Calculated properties

Gd3ZrO [No. 115] by r2SCAN → bulk modulus 65 GPa
FePt2Co6 [No. 12] by MACE-MPA-0 (machine-learned potential) → bulk modulus 200 GPa
Cs2TaSBr5 [No. 107] by PET-OMAD-S (machine-learned potential) → bulk modulus 12 GPa
Cu5Fe [No. 65] by r2SCAN → bulk modulus 159 GPa
Sc3As2Te [No. 164] by PBEsol → bulk modulus 84 GPa
ScMn2In4 [I4/mmm] by HSE06 → bulk modulus 57 GPa
GdPdAl [No. 189] by PBEsol → bulk modulus 99 GPa
MgCdHg2S4 [Pmm2], on the lattice of MgCdHg2Se4 by PET-OMAD-S (machine-learned potential) → bulk modulus 31 GPa
YCrCo6 [No. 123] by PET-OMat-S (machine-learned potential) → bulk modulus 121 GPa
Au4Li4Ge [No. 139] by MACE-MPA-0 (machine-learned potential) → bulk modulus 53 GPa
Lu3Zn4Si2 [No. 189] by r2SCAN → bulk modulus 96 GPa
SrTiIrAl [No. 216] by N12 → bulk modulus 111 GPa
YScCTe [No. 186], on the lattice of YScCSe by PET-OMAD-S (machine-learned potential) → bulk modulus 140 GPa
ScHOSe [No. 11], on the lattice of LuHOSe by PBEsol → bulk modulus 47 GPa
YLuSi2 [Amm2] by r2SCAN → bulk modulus 97 GPa
LiNbO3 [No. 167], on the lattice of LiUO3 by r2SCAN → bulk modulus 55 GPa [experiment: unstrained LiNbO3 (R3c): bulk modulus 112 GPa]
VWMoSe6 [No. 156] by rVV10 → bulk modulus 48 GPa
V4AlSn [No. 97], on the lattice of Ta4AlSn by PBEsol → bulk modulus 58 GPa
NbAuAl [No. 194] by r2SCAN → bulk modulus 170 GPa
Sr4IrAg3 [No. 166] by PBEsol → bulk modulus 40 GPa
Pt2Ag3 [I4/mmm], on the lattice of Pt2Pd3 by PBEsol → bulk modulus 262 GPa
Cd2ZnC10N4O8H14Cl4 [No. 2] by PET-OMat-S (machine-learned potential) → bulk modulus 19 GPa
Pd2MnGa [No. 225] by MACE-MPA-0 (machine-learned potential) → bulk modulus 152 GPa
ordered PbS0.25Se0.75 [No. 12] by MACE-MPA-0 (machine-learned potential) → bulk modulus 45 GPa